First-principles data

## zinc-blende GeSi (F-43m, #216), Hf substituting for Ge, ordered approximant, 1e20 defects/cc, charge state 0, Hf in its relaxed off-site position
r2SCAN + T-matrix and Boltzmann transport results
remark: this method missed its lab check; the real, disordered material conducts heat much less well
lattice thermal conductivity at 300 K (with only the defect's mass change): 50.2 W/(m K)
lattice thermal conductivity at 300 K (with only the defect's force-constant change): 36.4 W/(m K)

## 3C-SiC (F-43m), Mg on C's site, charge +4, Mg relaxed off the site, like an interstitial beside a vacancy, no free-carrier scattering
r2SCAN + T-matrix and Boltzmann transport results
remark: this method missed its lab check on dopants that give free carriers; the defect's scattering is probably a little low; may not be converged in the phonon mesh; rough, as it's largely extrapolated to long waves
lattice thermal conductivity at 300 K (1e21 defects/cm³): 68.2 W/(m K)

## elementary step *N2H4 → 2 *NH2 on Ru(0001) in the presence of 5.9 preadsorbed NH species per nm², simulation cell of 1.02 nm² in the surface plane
rev-vdW-DF2 results
remark: not checked against measurements; the layer rearranges into a lower form than its reference
reaction energy (each species adsorbed separately): -1.72 eV

## monoclinic gallia, Cl substituting for O, threefold-coordinated O site with two octahedral Ga neighbors, charge state +1, free-carrier scattering neglected, defect concentration 1×10²⁰ cm⁻³, directionally averaged
PBEsol (partly with r2SCAN force constants) + T-matrix and Boltzmann transport results
remark: the same calculation in r2SCAN missed its lab check on dopants that give free carriers
lattice thermal conductivity at 300 K (with only the defect's mass change): 16.7 W/(m K)

## the Σ97 (978)[11-2] symmetric tilt grain boundary in bcc Mo
PBEsol + Landauer transport results
remark: the same calculation in r2SCAN missed its lab check
specific resistance: 0.751 fΩ m²
mean electron reflection probability: 48.4 %
Landauer conductance per area: 0.6451 ×10¹⁵ S/m²

## tetragonal P42/nmc ZrO2 with C substituting 3.12% of the cations, stress-free, Zr31CO64 SQS supercell, one configuration
HSE06 on r2SCAN+rVV10 geometries results
remark: the same calculation in r2SCAN+rVV10 missed its lab check
energy relative to the polar Pca21 phase: 28.3 meV per formula unit

## hydroxylated α-cristobalite SiO2(101) (single silanols, 4.9 OH/nm²), surface O atom (bonded to Si, and to Al of the adsorbate; 0.3 Å below the adsorbate-free surface's top heavy atom) beside the adsorbed product of the step O-AlMe(OiPr)* + O3 → O-AlMe(OCMe2-OOOH)* (earlier: AlMe2(OiPr) monomer binds at O-H and loses Me as CH4), surface coverage 0.61 nm⁻²
r2SCAN on r2SCAN+rVV10 geometries results
remark: the product may have lower forms
Bader charge of O (ground state): -1.62 e
Bader charge of O (with the core hole, counting its charge): -0.89 e

## β-Si3N4(0001) surface with 6.0 NH2/nm² and 6.0 NH/nm², reaction N-H* + SiH2(NHtBu)2 → N-SiH2(NHtBu)* + tBuNH2 (first ligand exchange), 1.50 nm² slab cell
r2SCAN+rVV10 results
zero-point correction to the activation barrier (from the adsorbed state): -0.10 eV
zero-point correction to the transition-state energy (relative to the separated reactants): -0.08 eV
zero-point correction to the adsorption energy before reaction: 0.02 eV
zero-point correction to the reaction energy (from the separated reactants to the separated products): 0.03 eV